Relaxed structures from a DFT study of CH3NCCH2 adsorbed on Al/Cu-terminated η2-CuAl(001) (axes b < c < a)

They can include metastable forms and reference structures, such as a clean host or a free molecule. Learned potentials proposed many of the starting structures, and made any amorphous part.

A slab (Al60C3Cu55H5N), relaxed in rev-vdW-DF2 with the first 80 atoms held:
124
Lattice="11.861 0 0 -5.7262 10.3872 0 0 0 27.5" pbc="T T F"
Al 3.222 1.439 6
Cu 5.719 1.651 6.026
Al -0.295 3.516 6
Cu 2.202 3.728 6.026
Al 8.048 5.594 6
Cu -1.315 5.806 6.026
Al 4.531 7.671 6
Cu 7.028 7.883 6.026
Al 1.013 9.749 6
Cu 3.511 9.961 6.026
Al 8.217 1.863 6.053
Al 4.699 3.94 6.053
Al 1.182 6.018 6.053
Al -2.335 8.095 6.053
Al 6.008 10.173 6.053
Cu 1.074 1.818 7.314
Cu 9.417 3.895 7.314
Cu 5.9 5.973 7.314
Cu 2.382 8.05 7.314
Cu -1.135 10.128 7.314
Cu 10.333 1.429 7.399
Cu 6.815 3.507 7.399
Cu 3.298 5.584 7.399
Cu -0.219 7.662 7.399
Cu -3.737 9.739 7.399
Al 5.745 1.694 8.638
Al 2.228 3.772 8.638
Al -1.29 5.849 8.638
Al 7.054 7.926 8.638
Al 3.536 10.004 8.638
Al 2.954 0.985 8.86
Al -0.563 3.063 8.86
Al 7.78 5.14 8.86
Al 4.263 7.217 8.86
Al 0.745 9.295 8.86
Al 0.163 0.276 9.083
Al 8.507 2.353 9.083
Al 4.989 4.431 9.083
Al 1.472 6.508 9.083
Al -2.046 8.586 9.083
Cu 7.436 0.541 10.321
Cu 3.919 2.618 10.321
Cu 0.401 4.696 10.321
Cu -3.116 6.773 10.321
Cu 5.227 8.851 10.321
Cu 4.834 0.152 10.406
Cu 1.317 2.229 10.406
Cu -2.201 4.307 10.406
Cu 6.143 6.384 10.406
Cu 2.625 8.462 10.406
Al 9.552 0.107 11.668
Cu 0.189 0.319 11.694
Al 2.686 0.531 11.72
Al 6.035 2.185 11.668
Cu 8.532 2.397 11.694
Al -0.832 2.608 11.72
Al 2.517 4.262 11.668
Cu 5.015 4.474 11.694
Al 7.512 4.686 11.72
Al -1 6.34 11.668
Cu 1.497 6.551 11.694
Al 3.995 6.763 11.72
Al -4.518 8.417 11.668
Cu -2.02 8.629 11.694
Al 0.477 8.841 11.72
Cu 7.404 0.486 12.982
Cu 3.886 2.564 12.982
Cu 0.369 4.641 12.982
Cu -3.148 6.718 12.982
Cu 5.195 8.796 12.982
Cu 4.802 0.097 13.067
Cu 1.284 2.175 13.067
Cu -2.233 4.252 13.067
Cu 6.111 6.33 13.067
Cu 2.593 8.407 13.067
Al 0.214 0.362 14.305
Al 8.557 2.44 14.305
Al 5.04 4.517 14.305
Al 1.523 6.595 14.305
Al -1.995 8.672 14.305
Al -1.238 5.923 14.532
Al 7.091 7.989 14.53
Al 3.578 10.082 14.532
Al 5.798 1.708 14.565
Al 2.204 3.821 14.582
Al 2.956 0.98 14.659
Al 7.812 5.193 14.74
Al 4.293 7.27 14.739
Al -0.568 3.133 14.765
Al 0.807 9.329 14.765
Cu 4.133 2.993 15.945
Cu 6.722 3.388 16.018
Cu 3.245 5.444 16.015
Cu 10.271 1.291 16.083
Cu -0.307 7.542 16.081
Cu -3.826 9.587 16.058
Cu 7.69 1.011 16.225
Cu 0.703 5.136 16.242
Cu -2.865 7.208 16.183
Cu 5.487 9.275 16.183
Al 0.633 1.036 17.117
Cu 3.043 1.154 17.099
Al 8.932 3.066 17.117
Al 1.896 7.236 17.1
Al -1.597 9.384 17.095
Cu 7.847 5.263 17.241
Cu 4.343 7.322 17.242
Cu -0.413 3.231 17.278
Al -1.518 5.457 17.298
Al 6.767 7.436 17.26
Cu 0.82 9.524 17.278
Al 3.308 9.61 17.302
Al 5.292 4.909 17.45
Al 5.574 1.57 17.535
Al 2.181 3.504 17.603
C 4.52 3.714 18.934
N 5.105 2.527 19.172
C 3.22 4.058 19.437
H 2.995 5.132 19.48
H 3.573 1.294 20.038
C 4.585 1.681 20.26
H 2.791 3.498 20.277
H 5.256 0.821 20.394
H 4.542 2.25 21.201

A slab (Al60C3Cu55H5N), relaxed in rev-vdW-DF2 with the first 80 atoms held:
124
Lattice="11.861 0 0 -5.7262 10.3872 0 0 0 27.5" pbc="T T F"
Al 3.222 1.439 6
Cu 5.719 1.651 6.026
Al -0.295 3.516 6
Cu 2.202 3.728 6.026
Al 8.048 5.594 6
Cu -1.315 5.806 6.026
Al 4.531 7.671 6
Cu 7.028 7.883 6.026
Al 1.013 9.749 6
Cu 3.511 9.961 6.026
Al 8.217 1.863 6.053
Al 4.699 3.94 6.053
Al 1.182 6.018 6.053
Al -2.335 8.095 6.053
Al 6.008 10.173 6.053
Cu 1.074 1.818 7.314
Cu 9.417 3.895 7.314
Cu 5.9 5.973 7.314
Cu 2.382 8.05 7.314
Cu -1.135 10.128 7.314
Cu 10.333 1.429 7.399
Cu 6.815 3.507 7.399
Cu 3.298 5.584 7.399
Cu -0.219 7.662 7.399
Cu -3.737 9.739 7.399
Al 5.745 1.694 8.638
Al 2.228 3.772 8.638
Al -1.29 5.849 8.638
Al 7.054 7.926 8.638
Al 3.536 10.004 8.638
Al 2.954 0.985 8.86
Al -0.563 3.063 8.86
Al 7.78 5.14 8.86
Al 4.263 7.217 8.86
Al 0.745 9.295 8.86
Al 0.163 0.276 9.083
Al 8.507 2.353 9.083
Al 4.989 4.431 9.083
Al 1.472 6.508 9.083
Al -2.046 8.586 9.083
Cu 7.436 0.541 10.321
Cu 3.919 2.618 10.321
Cu 0.401 4.696 10.321
Cu -3.116 6.773 10.321
Cu 5.227 8.851 10.321
Cu 4.834 0.152 10.406
Cu 1.317 2.229 10.406
Cu -2.201 4.307 10.406
Cu 6.143 6.384 10.406
Cu 2.625 8.462 10.406
Al 9.552 0.107 11.668
Cu 0.189 0.319 11.694
Al 2.686 0.531 11.72
Al 6.035 2.185 11.668
Cu 8.532 2.397 11.694
Al -0.832 2.608 11.72
Al 2.517 4.262 11.668
Cu 5.015 4.474 11.694
Al 7.512 4.686 11.72
Al -1 6.34 11.668
Cu 1.497 6.551 11.694
Al 3.995 6.763 11.72
Al -4.518 8.417 11.668
Cu -2.02 8.629 11.694
Al 0.477 8.841 11.72
Cu 7.404 0.486 12.982
Cu 3.886 2.564 12.982
Cu 0.369 4.641 12.982
Cu -3.148 6.718 12.982
Cu 5.195 8.796 12.982
Cu 4.802 0.097 13.067
Cu 1.284 2.175 13.067
Cu -2.233 4.252 13.067
Cu 6.111 6.33 13.067
Cu 2.593 8.407 13.067
Al 0.214 0.362 14.305
Al 8.557 2.44 14.305
Al 5.04 4.517 14.305
Al 1.523 6.595 14.305
Al -1.995 8.672 14.305
Al -1.243 5.921 14.529
Al 7.094 7.993 14.54
Al 3.578 10.078 14.525
Al 5.792 1.724 14.562
Al 2.225 3.825 14.568
Al -0.568 3.127 14.74
Al 2.979 1.023 14.779
Al 7.811 5.19 14.755
Al 4.293 7.263 14.761
Al 0.803 9.327 14.75
Cu 4.147 3.01 16.006
Cu 10.255 1.295 16.058
Cu 6.729 3.364 16.067
Cu 3.217 5.429 16.091
Cu -0.298 7.53 16.065
Cu -3.814 9.6 16.074
Cu 7.696 1.001 16.21
Cu 0.684 5.146 16.209
Cu -2.845 7.216 16.184
Cu 5.486 9.3 16.181
Al 0.613 1.045 17.082
Al 8.95 3.083 17.107
Al 5.426 5.167 17.067
Al 1.897 7.241 17.12
Al -1.599 9.336 17.119
Cu -0.437 3.228 17.235
Cu 3.04 1.135 17.308
Cu 7.882 5.299 17.26
Al -1.498 5.466 17.311
Cu 4.357 7.385 17.264
Al 6.834 7.554 17.314
Cu 0.834 9.475 17.255
Al 3.302 9.632 17.308
Al 5.576 1.367 17.496
Al 2.076 3.511 17.542
C 3.631 2.151 18.93
N 4.955 2.179 19.105
C 2.712 3.094 19.513
H 1.743 2.672 19.808
H 5.553 4.102 19.82
C 5.598 3.032 20.1
H 6.657 2.752 20.181
H 3.079 3.852 20.218
H 5.118 2.917 21.084

A slab (Al60C3Cu55H5N), relaxed in rev-vdW-DF2 with the first 80 atoms held:
124
Lattice="11.861 0 0 -5.7262 10.3872 0 0 0 27.5" pbc="T T F"
Al 3.222 1.439 6
Cu 5.719 1.651 6.026
Al -0.295 3.516 6
Cu 2.202 3.728 6.026
Al 8.048 5.594 6
Cu -1.315 5.806 6.026
Al 4.531 7.671 6
Cu 7.028 7.883 6.026
Al 1.013 9.749 6
Cu 3.511 9.961 6.026
Al 8.217 1.863 6.053
Al 4.699 3.94 6.053
Al 1.182 6.018 6.053
Al -2.335 8.095 6.053
Al 6.008 10.173 6.053
Cu 1.074 1.818 7.314
Cu 9.417 3.895 7.314
Cu 5.9 5.973 7.314
Cu 2.382 8.05 7.314
Cu -1.135 10.128 7.314
Cu 10.333 1.429 7.399
Cu 6.815 3.507 7.399
Cu 3.298 5.584 7.399
Cu -0.219 7.662 7.399
Cu -3.737 9.739 7.399
Al 5.745 1.694 8.638
Al 2.228 3.772 8.638
Al -1.29 5.849 8.638
Al 7.054 7.926 8.638
Al 3.536 10.004 8.638
Al 2.954 0.985 8.86
Al -0.563 3.063 8.86
Al 7.78 5.14 8.86
Al 4.263 7.217 8.86
Al 0.745 9.295 8.86
Al 0.163 0.276 9.083
Al 8.507 2.353 9.083
Al 4.989 4.431 9.083
Al 1.472 6.508 9.083
Al -2.046 8.586 9.083
Cu 7.436 0.541 10.321
Cu 3.919 2.618 10.321
Cu 0.401 4.696 10.321
Cu -3.116 6.773 10.321
Cu 5.227 8.851 10.321
Cu 4.834 0.152 10.406
Cu 1.317 2.229 10.406
Cu -2.201 4.307 10.406
Cu 6.143 6.384 10.406
Cu 2.625 8.462 10.406
Al 9.552 0.107 11.668
Cu 0.189 0.319 11.694
Al 2.686 0.531 11.72
Al 6.035 2.185 11.668
Cu 8.532 2.397 11.694
Al -0.832 2.608 11.72
Al 2.517 4.262 11.668
Cu 5.015 4.474 11.694
Al 7.512 4.686 11.72
Al -1 6.34 11.668
Cu 1.497 6.551 11.694
Al 3.995 6.763 11.72
Al -4.518 8.417 11.668
Cu -2.02 8.629 11.694
Al 0.477 8.841 11.72
Cu 7.404 0.486 12.982
Cu 3.886 2.564 12.982
Cu 0.369 4.641 12.982
Cu -3.148 6.718 12.982
Cu 5.195 8.796 12.982
Cu 4.802 0.097 13.067
Cu 1.284 2.175 13.067
Cu -2.233 4.252 13.067
Cu 6.111 6.33 13.067
Cu 2.593 8.407 13.067
Al 0.214 0.362 14.305
Al 8.557 2.44 14.305
Al 5.04 4.517 14.305
Al 1.523 6.595 14.305
Al -1.995 8.672 14.305
Al 2.255 3.895 14.462
Al -1.264 5.925 14.521
Al 7.092 7.992 14.545
Al 3.592 10.064 14.518
Al 5.789 1.71 14.553
Al 7.813 5.193 14.745
Al 0.805 9.309 14.739
Al 2.953 1.042 14.837
Al -0.524 3.108 14.752
Al 4.288 7.254 14.764
Cu 4.126 2.979 15.954
Cu 6.712 3.386 16.005
Cu 7.717 0.963 16.149
Cu 10.257 1.276 16.058
Cu 0.618 5.141 16.141
Cu 3.244 5.397 16.098
Cu -0.316 7.527 16.066
Cu -3.828 9.598 16.109
Cu -2.879 7.214 16.202
Cu 5.479 9.246 16.19
Al 8.89 3.034 17.115
Al 1.881 7.2 17.106
Al -1.584 9.395 17.059
Al 0.562 0.964 17.165
Al 1.953 3.388 17.169
Cu 7.833 5.248 17.247
Cu 0.833 9.473 17.248
Cu -0.505 3.209 17.251
Al -1.554 5.447 17.291
Cu 4.345 7.279 17.277
Al 6.76 7.421 17.284
Al 3.304 9.575 17.292
Al 5.669 1.438 17.439
Cu 3.014 1.195 17.476
Al 5.315 4.839 17.523
C 4.763 2.433 18.936
N 4.789 3.783 19.047
C 3.792 1.597 19.544
H 4.069 0.556 19.732
H 2.823 4.316 19.714
C 3.89 4.408 20.017
H 4.117 5.481 20.093
H 3.048 1.991 20.244
H 3.996 3.946 21.011

A slab (Al60C3Cu55H5N), relaxed in rev-vdW-DF2 with the first 80 atoms held:
124
Lattice="11.861 0 0 -5.7262 10.3872 0 0 0 27.5" pbc="T T F"
Al 3.222 1.439 6
Cu 5.719 1.651 6.026
Al -0.295 3.516 6
Cu 2.202 3.728 6.026
Al 8.048 5.594 6
Cu -1.315 5.806 6.026
Al 4.531 7.671 6
Cu 7.028 7.883 6.026
Al 1.013 9.749 6
Cu 3.511 9.961 6.026
Al 8.217 1.863 6.053
Al 4.699 3.94 6.053
Al 1.182 6.018 6.053
Al -2.335 8.095 6.053
Al 6.008 10.173 6.053
Cu 1.074 1.818 7.314
Cu 9.417 3.895 7.314
Cu 5.9 5.973 7.314
Cu 2.382 8.05 7.314
Cu -1.135 10.128 7.314
Cu 10.333 1.429 7.399
Cu 6.815 3.507 7.399
Cu 3.298 5.584 7.399
Cu -0.219 7.662 7.399
Cu -3.737 9.739 7.399
Al 5.745 1.694 8.638
Al 2.228 3.772 8.638
Al -1.29 5.849 8.638
Al 7.054 7.926 8.638
Al 3.536 10.004 8.638
Al 2.954 0.985 8.86
Al -0.563 3.063 8.86
Al 7.78 5.14 8.86
Al 4.263 7.217 8.86
Al 0.745 9.295 8.86
Al 0.163 0.276 9.083
Al 8.507 2.353 9.083
Al 4.989 4.431 9.083
Al 1.472 6.508 9.083
Al -2.046 8.586 9.083
Cu 7.436 0.541 10.321
Cu 3.919 2.618 10.321
Cu 0.401 4.696 10.321
Cu -3.116 6.773 10.321
Cu 5.227 8.851 10.321
Cu 4.834 0.152 10.406
Cu 1.317 2.229 10.406
Cu -2.201 4.307 10.406
Cu 6.143 6.384 10.406
Cu 2.625 8.462 10.406
Al 9.552 0.107 11.668
Cu 0.189 0.319 11.694
Al 2.686 0.531 11.72
Al 6.035 2.185 11.668
Cu 8.532 2.397 11.694
Al -0.832 2.608 11.72
Al 2.517 4.262 11.668
Cu 5.015 4.474 11.694
Al 7.512 4.686 11.72
Al -1 6.34 11.668
Cu 1.497 6.551 11.694
Al 3.995 6.763 11.72
Al -4.518 8.417 11.668
Cu -2.02 8.629 11.694
Al 0.477 8.841 11.72
Cu 7.404 0.486 12.982
Cu 3.886 2.564 12.982
Cu 0.369 4.641 12.982
Cu -3.148 6.718 12.982
Cu 5.195 8.796 12.982
Cu 4.802 0.097 13.067
Cu 1.284 2.175 13.067
Cu -2.233 4.252 13.067
Cu 6.111 6.33 13.067
Cu 2.593 8.407 13.067
Al 0.214 0.362 14.305
Al 8.557 2.44 14.305
Al 5.04 4.517 14.305
Al 1.523 6.595 14.305
Al -1.995 8.672 14.305
Al 5.791 1.762 14.533
Al 2.289 3.838 14.52
Al 7.096 7.996 14.526
Al 3.579 10.07 14.529
Al -1.304 5.878 14.593
Al -0.524 3.072 14.72
Al 7.766 5.202 14.746
Al 0.781 9.347 14.73
Al 2.985 1.031 14.756
Al 4.285 7.262 14.758
Cu 0.622 5.093 16.024
Cu -0.268 7.529 15.979
Cu 10.239 1.287 16.072
Cu 6.745 3.37 16.079
Cu 3.174 5.466 16.092
Cu -3.823 9.599 16.069
Cu 7.704 0.983 16.192
Cu 4.175 3.057 16.176
Cu -2.837 7.203 16.187
Cu 5.466 9.27 16.176
Al 0.576 0.992 17.114
Al 8.976 3.136 17.123
Al 5.406 5.145 17.112
Al -1.63 9.253 17.134
Cu -0.461 3.224 17.201
Cu 0.815 9.427 17.214
Cu 3.04 1.139 17.256
Al 5.512 1.292 17.295
Al 1.989 3.429 17.301
Cu 7.911 5.314 17.252
Cu 4.296 7.341 17.27
Al 6.818 7.534 17.3
Al 3.242 9.518 17.257
Al 1.698 7.011 17.524
Al -1.37 5.623 17.592
N 0.928 6.573 19.164
C -0.394 6.165 19.259
H 2.698 7.086 20.18
H -2.102 5.659 20.43
C -1.064 5.999 20.436
C 1.664 6.781 20.406
H 1.699 5.855 21.009
H 1.201 7.569 21.028
H -0.627 6.186 21.421
